First-principles data

DFT (r2SCAN) gives SrTe2 in I4/mcm, #140 an enthalpy of formation of -1.34 eV per atom.
DFT (r2SCAN) predicts that Y5Sb4S in I4/m, #87 has a density ρ of 5.67 g/cm³, a formation energy ΔE_cp relative to the most competing phases of 22 meV/atom, an atomization energy per atom of 4.92 eV per atom and a density of states at the Fermi energy of 0.21 per eV per atom.
r²SCAN+rVV10 gives InOBr (indium oxide bromide) in Pmmn, #59 a bulk modulus B of 37 GPa.
DFT (r2SCAN) gives the (21-1) facet of InSI (indium thioiodide) in P2_1/c, #14 (remark: perhaps lowered by a distortion) a surface energy γ of 0.14 J/m².
time-dependent r²SCAN gives B2 iron rhodium an energy of the dominant peak in the electron energy-loss spectrum from time-dependent DFT of 27.7 eV.
full matrix elements in PBEsol, on HSE06's bands predicts that ordered In0.75Al0.25P in P-43m, #215 has a hole mobility calculated with full matrix elements of 110 cm²/(V s).
DFT (r2SCAN) gives ordered Ge0.1875Si0.8125 (110) in P1, #1 (remark: may be polar) a surface energy γ of 1.57 J/m².
DFT (r2SCAN) gives MgCu2-type BaRh2 a magnetic moment per atom of 0.17 μB per atom.
DFT (r2SCAN) gives ordered MgSn0.5Ge0.5N2 in Pmn2_1, #31 a density ρ of 4.82 g/cm³, a formation energy ΔE_cp relative to the most competing phases of 19 meV/atom and an atomization energy per atom of 4.31 eV per atom.
r²SCAN+rVV10 gives LuWN2 (101) in Pnma, #62 a surface energy γ of 2.60 J/m².
r²SCAN+rVV10 gives SrMg5Bi4 in P-3m1 an enthalpy of formation of -0.53 eV per atom.
r²SCAN+rVV10 predicts that Nd2EuS4 in I-42d, #122 has an enthalpy of formation of -2.47 eV per atom.
r²SCAN+rVV10 predicts that HgGaSbTe (11-20) in R3m, #160 has a valence band maximum below the vacuum level of 4.91 eV.
DFT (r2SCAN) predicts that RuZn in P4/nmm, #129 has a bulk modulus B of 178 GPa.
DFT (r2SCAN) gives Ni5GeAs in P4/mmm, #123 an enthalpy of formation of -0.24 eV per atom.
hybrid DFT (HSE06) predicts that CdGa4P4S in Cm, #8 has a calculated energy band gap of 2.43 eV.